Calculated properties

compound	space group	system	functional	remark	result
Sc2Pd3Sn2	R3m, no. 160	neutral V_Sc (11-fold site), cell size N_atoms = 28	PBEsol	-	electronic density of states near the Fermi level (within about 0.4 eV) 0.606 states/eV per atom
Cs2AgCl	Cmcm	-	MACE-MPA-0 (machine-learned potential)	-	wavenumber of the lowest-lying optical phonon at the Brillouin zone centre (negative if imaginary) 16.63 cm^-1
Ag2ZnSiO4	Pc, no. 7	Re_Zn, 1/4 substitution	GAM	doubtful: it includes the strain energy of another functional's geometry	energy of substitution 4.60 eV
Ta2NbVS10	Pm	-	rVV10	-	theoretical band gap 0.58 eV
CdHg3ZnTe5	Imm2, no. 44	(100) surface, thickness t = 9.1 Å	r2SCAN+D3(BJ)-ATM+SOC	doubtful: it includes the strain energy of another functional's geometry	E_surf 0.28 J/m²
silicon phosphide	P-3m1, no. 164	neutral Si_i, 36-atom cell, P-rich growth conditions	LDA	doubtful: it includes the strain energy of another functional's geometry	defect formation enthalpy ΔHf 2.44 eV
SrGeN2	P21/c	(001) surface, 7.9 Å film	LDA	-	electron affinity χ 2.21 eV
Ag3SiTe4	Pmn2_1, no. 31	-	r2SCAN	-	formation energy per atom -0.09 eV per atom